| Compound | System | Theory | Remark | Result |
|---|---|---|---|---|
| beryllium-doped Hf$_{0.5}$Zr$_{0.5}$O$_{2}$ in the polar Pca2_1 phase, Be on 3.12% of cation sites with compensating V_O on 1.56% of O sites | (001) film at +2% biaxial strain, one quasi-random Zr16Hf15BeO63 cell, single domain, axis 1 the long one and 3 along the polarization as counted from fluorite | PBEsol | not checked against measurements | piezoelectric constant e33 -1.84 C/m²; piezoelectric constant e31 -2.53 C/m²; piezoelectric constant e32 -1.73 C/m²; piezoelectric constant e15 -0.47 C/m²; piezoelectric constant e24 0.54 C/m² |
| wurtzite AlN with Sc on 25% of the cation sites | stress-free, one quasi-random Al36Sc12N48 cell, single domain | LDA | - | piezoelectric constant e33 2.49 C/m²; piezoelectric constant e31 -0.79 C/m²; piezoelectric constant e15 -0.29 C/m²; piezoelectric constant e31,f of a clamped film -2.26 C/m² |
| polar orthorhombic (Pca21) HfO$_{2}$ with Si on 6.25% of the cation sites | (001) film at -2% biaxial strain, one quasi-random Hf30Si2O64 cell, single domain, axis 1 the long one and 3 along the polarization as counted from fluorite | r2SCAN | not checked against measurements | piezoelectric constant e33 -0.93 C/m²; piezoelectric constant e31 -2.12 C/m²; piezoelectric constant e32 -1.90 C/m²; piezoelectric constant e15 -0.36 C/m²; piezoelectric constant e24 1.01 C/m² |
| polar orthorhombic (Pca21) HfO2 with La on 12.5% of the cation sites, Ti on 6.25% of the cation sites and compensating vacancies on 3.12% of the O sites | stress-free, one quasi-random Hf26La4Ti2O62 cell, single domain, axis 1 the long one and 3 along the polarization as counted from fluorite | r2SCAN+rVV10 | not checked against measurements; the polar phase is strongly distorted; functionals disagree widely | piezoelectric constant e33 -0.98 C/m² |
| wurtzite GaN with Zn on 16.7% of the cation sites and Zr on 16.7% of the cation sites | stress-free, one quasi-random Ga32Zn8Zr8N48 cell, single domain | r2SCAN | not checked against measurements | piezoelectric constant e33 1.66 C/m²; piezoelectric constant e31 -0.49 C/m²; piezoelectric constant e15 -0.26 C/m²; piezoelectric constant e31,f of a clamped film -1.19 C/m² |
| wurtzite AlN with Be on 8.33% of the cation sites and Si on 8.33% of the cation sites | stress-free, one quasi-random Al40Be4Si4N48 cell, single domain | LDA | not checked against measurements | piezoelectric constant e33 1.60 C/m²; piezoelectric constant e31 -0.63 C/m²; piezoelectric constant e15 -0.32 C/m²; piezoelectric constant e31,f of a clamped film -1.13 C/m² |
| wurtzite AlN with B on 12.5% of the cation sites and La on 12.5% of the cation sites | stress-free, one quasi-random Al36B6La6N48 cell, single domain | PBEsol | not checked against measurements | piezoelectric constant e33 1.72 C/m²; piezoelectric constant e31 -0.12 C/m²; piezoelectric constant e15 -0.73 C/m²; piezoelectric constant e31,f of a clamped film -0.80 C/m² |
| polar orthorhombic (Pca21) HfO$_{2}$ with Ti on 12.5% of the cation sites | stress-free, one quasi-random Hf28Ti4O64 cell, single domain, axis 1 the long one and 3 along the polarization as counted from fluorite | PBEsol | not checked against measurements; functionals disagree widely | piezoelectric constant e33 -1.74 C/m² |
| polar o-ZrO$_{2}$ co-doped on the cation sublattice with Lu (3.12%) and Nb (3.12%) | stress-free, one quasi-random Zr30LuNbO64 cell, single domain, axis 1 the long one and 3 along the polarization as counted from fluorite | HSE06 | not checked against measurements | piezoelectric constant e33 -1.44 C/m²; piezoelectric constant e31 -2.23 C/m²; piezoelectric constant e32 -1.85 C/m²; piezoelectric constant e15 -0.36 C/m²; piezoelectric constant e24 0.67 C/m² |
| polar orthorhombic (Pca21) Hf$_{0.5}$Zr$_{0.5}$O$_{2}$ with C on 3.12% of the cation sites | stress-free, one quasi-random Zr16Hf15CO64 cell, single domain, axis 1 the long one and 3 along the polarization as counted from fluorite | HSE06 | not checked against measurements | piezoelectric constant e33 -1.02 C/m²; piezoelectric constant e31 -1.76 C/m²; piezoelectric constant e32 -1.40 C/m²; piezoelectric constant e15 -0.31 C/m²; piezoelectric constant e24 0.46 C/m² |
| barium-doped HfO$_{2}$ in the polar Pca2_1 phase, Ba on 3.12% of cation sites with compensating V_O on 1.56% of O sites | (111) film at -3% biaxial strain, one quasi-random Hf31BaO63 cell, single domain, axis 1 the long one and 3 along the polarization as counted from fluorite | r2SCAN+rVV10 | not checked against measurements | piezoelectric constant e33 -2.32 C/m²; piezoelectric constant e31 -1.21 C/m²; piezoelectric constant e32 -1.95 C/m²; piezoelectric constant e15 -0.12 C/m²; piezoelectric constant e24 0.66 C/m² |
| thulium-doped ZrO$_{2}$ in the polar Pca2_1 phase, Tm on 12.5% of cation sites with compensating V_O on 3.12% of O sites | stress-free, one quasi-random Zr28Tm4O62 cell, single domain, axis 1 the long one and 3 along the polarization as counted from fluorite | LDA | not checked against measurements; the polar phase is strongly distorted; functionals disagree widely | piezoelectric constant e33 -0.47 C/m² |